Computed values

Calculations on CsPbVBr6 (C2, monoclinic) with r2SCAN+SOC yield an orbital moments (spins along [1 0 0.03], V) of -0.036 μB and an orbital moments (spins along b, V) of -0.037 μB.
Calculations on Pnma MoO3(100) on Fm-3m PbS(100) with r2SCAN+rVV10 with HSE06 band edges (remark: this method missed its lab check) yield a conduction offset (film less substrate) of 0.27 eV.
With r2SCAN, we obtain for YIrSbO (P4/nmm, tetragonal) a quadrupole coupling size (O) of 0.049 MHz and a highest NQR line (O) of 0.015 MHz.
With r2SCAN+SOC, we obtain for MnSn3 (Cmce, orthorhombic) an orbital moments (spins along b, Mn) of 0.029 μB and an orbital moments (spins along c, Mn) of 0.025 μB.
With r2SCAN+rVV10, we obtain for the Au(001)–LiGaO2(100) (β-NaFeO2 structure) interface a spacing of 2.52 Å.
With a learned potential, we obtain for amorphous SbSeS (atomic ratio Sb:Se:S = 22:24.2:53.8) (remark: the network and its density may be an artifact of the potential) a mean coordination of 2.257.
Calculations on the 197Au Mössbauer spectrum of Au2O(SeO3)2 (Pba2) with r2SCAN+rVV10 yield a quadrupole splitting (Au) of -0.55 mm/s, a field gradient Vzz (Au) of -4.82 ×10²¹ V/m² and a field gradient's asymmetry (Au) of 0.68.
Calculations on the cubic Fe(110)/SiO2(110) [I-42d] interface with r2SCAN+rVV10 yield an interface dipole of 0.04 eV.
Calculations on holes in ordered ZnSe0.2S0.8 (P3m1, trigonal) with HSE06+SOC yield a highest power factor over relaxation time (300 K) of 2.0 ×10¹⁰ W/(m K² s), a highest power factor over relaxation time (600 K) of 7.1 ×10¹⁰ W/(m K² s) and a highest power factor over relaxation time (900 K) of 13 ×10¹⁰ W/(m K² s).
Calculations on Sr2IrPdN (P4/mmm, tetragonal) with r2SCAN yield a quadrupole coupling size (Ir) of 1246 MHz and a highest NQR line (Ir) of 623 MHz.
With r2SCAN+SOC, we obtain for V2MnFe (P4/mmm, tetragonal) a magnetic anisotropy constant of 0.039 MJ/m³.
Calculations on Ag at an interstitial site in amorphous HfO2 (E_F = E_VBM, μ_Ag = E(fcc Ag) per atom, average over sites) with r2SCAN (remark: the same calculation in HSE06 failed its lab check; a learned potential made the glass) yield a formation energy (charge +3) of -1.74 eV.
With GW (G₀W₀@HSE06), we obtain for AgCuHgGeTe4 (I-4, tetragonal) a theoretical band gap of 0.32 eV.
With r2SCAN, we obtain for the 197Au Mössbauer spectrum of ScZrAu (Pnma, orthorhombic) a quadrupole splitting (Au) of 1.11 mm/s, a field gradient Vzz (Au) of 9.30 ×10²¹ V/m² and a field gradient's asymmetry (Au) of 0.89.
With r2SCAN, we obtain for MgH2Se2O8 (P21/c, monoclinic) (at a temperature of 300 K) a median speed (heat carriers) of 2.1 km/s and a median lifetime (heat carriers) of 6.1 ps.
Calculations on Nb2MnPt3 (Cmmm, orthorhombic) with r2SCAN+SOC yield an orbital moments (spins along c, Mn) of 0.025 μB, an orbital moments (spins along a, Nb) of 0.015 μB and an orbital moments (spins along a, Mn) of 0.023 μB.